{"formula": "bare monoclinic HfO2(-111)", "case": "C atom (bonded to 3 C and Pt) of intact adsorbed Pt(MeCp)Me3, coverage 0.76 per nm²", "xc": "r²SCAN on r²SCAN+rVV10 geometries", "initial-state Bader charge of C (no core hole) [e]": -0.12, "Bader charge on C in the core-hole state, including the charge of the hole [e]": -1.20, "change in adsorbate Bader electron population from the ground state to the core-hole state (overestimates electron transfer)": 0.10}